1. monoclinic hafnia (P2₁/c, No. 14), pair made of interstitial H and an O interstitial, spin magnetic moments of 1 and 0 μB in charge states 0 and -1, respectively: r²SCAN (remark: one charge is never the lowest (negative U); from an extrapolated curve; such barriers missed their lab check, and real ones can be far lower) electron capture barrier from Marcus theory (initial charge state 0) 0.92 eV